First-principles data

orthorhombic ordered Cd0.5Zn0.5Se0.75Te0.25 in #25, +2.4% [001]/[010] shear strain | DFT-PBE | E_strained − E_unstrained: 1.270 meV atom⁻¹ | shear stress: 0.607 GPa
monoclinic ordered ZnS0.1Se0.8Te0.1 in #8, -3% biaxial strain parallel to (001), zero out-of-plane strain | Stillinger-Weber (force field) | E_strained − E_unstrained: 22.67 meV atom⁻¹ | direction-averaged in-plane stress σip (positive for tension): -5.759 GPa
orthorhombic Ba3HfZr2O9 in #65, +1% biaxial strain parallel to (001), zero out-of-plane strain | PET-OMAD-S (machine-learned potential) | E_strained − E_unstrained: 3.408 meV atom⁻¹ | direction-averaged in-plane stress σip (positive for tension): 3.660 GPa
monoclinic TeSe11 in #5, ε_biax = +1.2% in the (001) plane | PBE+D3(BJ) | E_strained − E_unstrained: 0.563 meV atom⁻¹ | direction-averaged in-plane stress σip (positive for tension): 0.345 GPa
InGa3O6 in R3, +3% biaxial strain in the (0001) plane | PET-OMAD-S+D3(BJ) (machine-learned potential) | E_strained − E_unstrained: 22.71 meV atom⁻¹ | direction-averaged in-plane stress σip (positive for tension): 11.43 GPa
orthorhombic Cu3CoNi2P3 in #38, ε_biax = -0.5% in the (010) plane | PBE+rVV10L (remark: doubtful: it includes the strain energy of another functional's geometry) | E_strained − E_unstrained: -0.060 meV atom⁻¹
trigonal ordered Cd0.5Zn0.5S in #156, under uniaxial strain of +2% in the [0001] direction | AM05 | E_strained − E_unstrained: 2.632 meV atom⁻¹ | applied uniaxial stress (σ > 0 for tension): 1.820 GPa
In3AlN4 in R3m, -1% biaxial strain in the (10-10) plane | SevenNet-0 (machine-learned potential) | E_strained − E_unstrained: 2.204 meV atom⁻¹ | direction-averaged in-plane stress σip (positive for tension): -2.428 GPa
orthorhombic Ru3Pt in #25, under uniaxial strain of +0.8% in the [010] direction | PET-OMat-S (machine-learned potential) | E_strained − E_unstrained: 1.095 meV atom⁻¹ | applied uniaxial stress (σ > 0 for tension): 3.154 GPa
wurtzite aluminum antimonide, +2.4% biaxial strain parallel to (0001), zero out-of-plane strain | CHGNet 0.3.0 (machine-learned potential) | E_strained − E_unstrained: 9.134 meV atom⁻¹ | direction-averaged in-plane stress σip (positive for tension): 1.837 GPa
hcp silver in #194, ε_biax = -1.2% in the (0001) plane | DFT-PBE (remark: doubtful) | E_strained − E_unstrained: 2.979 meV atom⁻¹
monoclinic Pd3Ni5 in #6, +2.4% biaxial strain parallel to (001), zero out-of-plane strain | SevenNet-0 (machine-learned potential) | E_strained − E_unstrained: 20.68 meV atom⁻¹ | direction-averaged in-plane stress σip (positive for tension): 10.10 GPa
WNbS3Se, isolated sheet, uniaxially strained in-plane by +1.5%, normal to a shortest lattice vector | PET-OMat-S (machine-learned potential) | E_strained − E_unstrained: 1.973 meV atom⁻¹ | uniaxial stress (tension positive): 1.357 N/m
IrSb3 in Im-3, -1.6% uniaxial strain along [111] | DFT-PBEsol | E_strained − E_unstrained: 2.882 meV atom⁻¹ | applied uniaxial stress (σ > 0 for tension): -2.281 GPa
CsB2C6 in Amm2, +0.8% uniaxial strain along [010] | DFT-PBE (remark: doubtful) | E_strained − E_unstrained: 0.359 meV atom⁻¹
ZrPtS2Se2 in C2/m, +1% biaxial strain in the (100) plane, other dimensions held | DFT (LDA) | E_strained − E_unstrained: 1.913 meV atom⁻¹ | direction-averaged in-plane stress σip (positive for tension): 1.474 GPa
GeBi2Se2Te2, isolated sheet, uniaxially strained in-plane by +1%, normal to a shortest lattice vector | optB88-vdW | E_strained − E_unstrained: 0.516 meV atom⁻¹ | uniaxial stress (tension positive): 0.650 N/m
tetragonal ordered Hf0.75Zr0.25O2 in #121, under uniaxial strain of -2% in the [001] direction | DFT-PBEsol | E_strained − E_unstrained: 4.928 meV atom⁻¹ | applied uniaxial stress (σ > 0 for tension): -7.038 GPa
trigonal YbMg2Sb2 in #164, ε_biax = +0.75% in the (0001) plane | DFT-PBEsol (remark: 4f levels left out) | E_strained − E_unstrained: 0.944 meV atom⁻¹ | direction-averaged in-plane stress σip (positive for tension): 0.736 GPa
hexagonal mercury sulfide in #186, ε_biax = +2.25% in the (0001) plane | Stillinger-Weber (force field) | E_strained − E_unstrained: 8.625 meV atom⁻¹ | direction-averaged in-plane stress σip (positive for tension): 2.401 GPa
orthorhombic ordered Ba0.5Ca0.5Si2 in #20, ε_biax = +2.25% in the (010) plane | SevenNet-0 (machine-learned potential) | E_strained − E_unstrained: 5.184 meV atom⁻¹ | direction-averaged in-plane stress σip (positive for tension): 1.534 GPa
tetragonal NbBi in #109, ε_biax = -1.6% in the (001) plane | DFT (LDA) | E_strained − E_unstrained: 7.052 meV atom⁻¹ | direction-averaged in-plane stress σip (positive for tension): -2.738 GPa
BaMoP2O8 in C2/m, +1.6% biaxial strain in the (001) plane, other dimensions held | PET-OMat-S (machine-learned potential) | E_strained − E_unstrained: 3.878 meV atom⁻¹ | direction-averaged in-plane stress σip (positive for tension): 2.541 GPa
tetragonal ordered PbZr0.5Ti0.5O3 in #99, -4.5% biaxial strain parallel to (001), zero out-of-plane strain | PET-OMat-S (machine-learned potential) | E_strained − E_unstrained: 58.31 meV atom⁻¹ | direction-averaged in-plane stress σip (positive for tension): -16.12 GPa
monoclinic Ga3Al4PAs6 in #8, ε_biax = +2% in the (100) plane | GFN1-xTB (tight binding) | E_strained − E_unstrained: 6.717 meV atom⁻¹ | direction-averaged in-plane stress σip (positive for tension): 2.315 GPa
orthorhombic lead zirconate in #38, +1.5% uniaxial deformation along [010], cell otherwise fixed | PET-OMat-S (machine-learned potential) | E_strained − E_unstrained: 2.334 meV atom⁻¹ | applied uniaxial stress (σ > 0 for tension): 3.233 GPa
GeBiSbTe4 in P2, -2.4% biaxial strain in the (001) plane | SevenNet-l3i5 (machine-learned potential) | E_strained − E_unstrained: 4.166 meV atom⁻¹ | direction-averaged in-plane stress σip (positive for tension): -0.846 GPa
monoclinic ordered Sn0.375Si0.625 in #15, under uniaxial strain of -3.6% in the [100] direction | DFT (LDA) | E_strained − E_unstrained: 12.71 meV atom⁻¹ | applied uniaxial stress (σ > 0 for tension): -4.790 GPa
orthorhombic tantalum pentoxide in #25, under uniaxial strain of -0.8% in the [010] direction | DFT-PBE | E_strained − E_unstrained: 0.618 meV atom⁻¹ | applied uniaxial stress (σ > 0 for tension): -1.701 GPa
rhombohedral TaMo in #166, ε_biax = +3% in the (0001) plane | PET-OMAD-S (machine-learned potential) | E_strained − E_unstrained: 23.35 meV atom⁻¹ | direction-averaged in-plane stress σip (positive for tension): 7.974 GPa
WMoSe2Te2 in P3m1, +3% biaxial strain in the (0001) plane | rev-vdW-DF2 (remark: doubtful) | E_strained − E_unstrained: 21.33 meV atom⁻¹
tetragonal MoGeSi in #107, ε_biax = -1.2% in the (110) plane | MACE-MPA-0 (machine-learned potential) | E_strained − E_unstrained: 6.360 meV atom⁻¹ | direction-averaged in-plane stress σip (positive for tension): -6.066 GPa